First-principles data

crystal, space group, functional, calculated band gap [eV]
Sc9B3In2Sn, P-3m1, PBE, 0.0
GaIn3O6, "R3, no. 146", PBE0, 3.7